Simulation summary

ZnSiPSb [Cc], +0.75% biaxial strain in the (001) plane / CHGNet 0.3.0 (machine-learned potential) / E_strained − E_unstrained 0.372 meV atom⁻¹ / average of the two in-plane principal stresses (tension taken as positive) 0.304 GPa
Al₂CuNiCo [P3m1] / HISS / elastic tensor component C33 281.7 GPa / elastic tensor component C44 39.90 GPa / Voigt-Reuss-Hill Poisson ratio ν_VRH 0.338 / polycrystalline P-wave velocity 6.026 km s⁻¹ / polycrystalline transverse sound velocity 2.983 km s⁻¹ / Debye temperature from elastic wave velocities 426.1 K
Zn₆AuCa₂ [P3̄m1] / hybrid DFT (HSE06) / atomic volume 19 Å³/atom
NiPt₇ [Fm3̄m] / MACE-MPA-0 (machine-learned potential) / wavenumber of the lowest-lying optical phonon at the Brillouin zone centre (negative if imaginary) 66.93 cm⁻¹